Task: estimate the r²SCAN+rVV10 result for HgZnTe2 (I-42d).
Answer: mean atomic volume 31 Å^3/atom

Q: What does r²SCAN+U give for TlFeO2 (R32)?
A: The mean atomic volume is 16 Å^3/atom.

Q: What does r²SCAN give for Ca3As4 (Fdd2, #43)?
A: The calculated density is 4.02 g/cm3, the formation energy ΔE_cp relative to the most competing phases is 7 meV per atom and the crystal binding energy relative to isolated atoms is 3.64 eV per atom.

Task: estimate the HSEsol result for RbAgHgTe2 (I-4m2, #119).
Answer: calculated E_g^dir 0.97 eV, calculated density 6.89 g/cm3 and formation energy ΔE_cp relative to the most competing phases 10 meV per atom

Task: estimate the diffusion Monte Carlo on cohesion (with LDA's fixed nodes) result for MgP4 (P21/c).
Answer: diffusion Monte Carlo cohesive energy 3.39 eV per atom

Task: estimate the r²SCAN+rVV10 result for Cu2IO6 (C2/m, #12) (remark: the magnetic order is undecided).
Answer: largest site-resolved magnetic moment 0.85 Bohr magnetons, spontaneous magnetization 0.33 T, Fermi-level spin polarization magnitude 100 % and energy by which FM order is favored over the best competing order 5 meV per magnetic atom

Task: estimate the r²SCAN result for KFeCuAs2 (I-4m2, #119).
Answer: heat of formation -0.3 eV per atom

Q: What does r²SCAN+rVV10 give for Na2CuBe3P3 (P63mc, #186)?
A: The calculated E_g^dir is 1.49 eV.